Calculated properties

amorphous HfO2 with 6.7×10¹⁴ OH/cm², tetrakis(dimethylamido)hafnium adsorbed on a full inhibitor layer of 1,2-ethanedithiol (bound by ethanedithiol + OH* → C2H5S2* + H2O; 3.3 per nm²), in-plane cell area 1.19 nm², pressure of the gas 10 Pa by transition-state theory on rev-vdW-DF2//r²SCAN+rVV10 (remark: not checked against measurements; one patch of a glass that a learned potential made; with estimated vibrations) => log10(θ) at adsorption-desorption equilibrium for the intact molecule, 250 °C, reactions ignored -10.4